First-principles data

Al6Te3Se2S, 2D slab; HSEsol; theoretical band gap 2.14 eV
lithium silver bromide LiAg3Br4 (C2/m, no. 12); DFT-PBE; shortest distance between two atoms 2.821 Å
VO2(R), (100) surface, 9.1 Å film; DFT (LDA) (remark: doubtful); work function 5.98 eV [experimental value: VO2 (P21/c): work function = 4.81 eV]
Zr3SiO8 (Cmmm, no. 65), point defect Sb_Zr (site 2 of 2), 1 in 6; DFT-PBE (remark: doubtful); net spin moment of the cell 0.259 μB; largest spin moment on one atom 0.052 μB
MoPt intermetallic, slab model of the (100) surface, about 9 Å thick ({0001} on the underlying hexagonal axes); DFT-PBEsol; work function 5.23 eV
RuPt3Ni2 intermetallic (C2/m, no. 12); SevenNet-0 (machine-learned potential); volume 13.8 Å³/atom
tin oxide SnO (Pmn21, no. 31), 2D slab, 3 layers; PBE+D3(BJ); cleavage energy 0.42 J/m2
cadmium manganese telluride Cd3Mn2Te5 (Cm, no. 8), point defect As_Te (site 3 of 5), 1 in 15; DFT-PBE; lattice constant a 7.954 Å; lattice constant b 4.594 Å; lattice constant c 18.69 Å; mean distance from the doped site to its 4 nearest neighbours 2.540 Å; change in volume per atom -2.381 %
La4AgAuCu2Se8 (P2); BLYP; hole mass (harmonic mean over directions) 0.906 m_e
WC-type MoC(11-20) slab, 7.3 Å film; DFT (LDA); surface energy 4.02 J/m2
magnesium cadmium zinc oxide MgCdZnO3 (P3m1, no. 156), (11-20) surface, 10.1 Å film; vdW-DF-C09; electron affinity 4.30 eV
SnSb2Te4 (R-3m, no. 166), 2D slab, 2 layers; DFT-HSE06; electron affinity 4.25 eV
zincblende InP, point defect Hg_In, 1 in 16; DFT-PBEsol (remark: doubtful); substitution energy 1.27 eV
ferroelectric LiNbO3(11-20) slab (R3c, no. 161), 5.1 Å film; DFT-HSE06; theoretical band gap 5.00 eV [experimental value: bulk LiNbO3 (trigonal, R3c): band gap = 4.2 eV (single crystal)]
Sn4S5TeSe2 (Cm, no. 8), point defect Bi_S (site 4 of 4), 1 in 10; DFT-PBEsol; density of states within about 0.4 eV of the Fermi level 0.230 states/eV per atom
Ge3Si2C (P3m1), Mg substituting for Si (next to 4 Ge), 1 in 8; DFT-PBEsol; lattice constant c 9.148 Å; mean distance from the doped site to its 4 nearest neighbours 2.526 Å; change in volume per atom -3.728 %
Si4CGe3 (Cm), (010) surface, 7.3 Å film; DFT (LDA); theoretical band gap 0.00 eV
NbMoSSe3 (P3m1, no. 156), point defect Mo_Se^0 (site 1 of 3), 24-atom cell; rev-vdW-DF2; mean outward shift of the defect site's first shell of neighbours -0.195 Å; largest shift of a host atom 0.290 Å
Mo4S5Te2Se (Pm); DFT (LDA); energy of mixing from Mo4S5Se3 and Mo4S5Te3 in the Pm structure -10.56 meV/atom
RbAsF6(11-20) slab (R-3, no. 148), 11.7 Å film; HSE03; theoretical smallest direct gap 7.034 eV
Nb2SSe3 (P-6m2, no. 187), point defect V_Se^0 (site 2 of 3), 36-atom cell, from the pure elements; PET-MAD-S 1.6 (machine-learned potential) (remark: doubtful: it includes the strain energy of another functional's geometry); formation energy 2.70 eV
Al2PAs (R3m), neutral As vacancy, under +1.2% of biaxial strain in the (0001) plane ({111} on the underlying cubic axes), 52-atom cell, from the pure elements; rSCAN (remark: doubtful: it includes the strain energy of another functional's geometry); formation energy 4.67 eV
trigonal Te(10-11) slab (P3121, no. 152), 8.4 Å film; DFT-HSE06; work function 5.31 eV [experimental value: Te (hexagonal, P3121): work function = 4.95 eV]
cadmium zinc telluride Cd2ZnTe3 (P3m1, no. 156), (11-20) surface, 6.7 Å film; PBE+D3(BJ); ionization potential 5.21 eV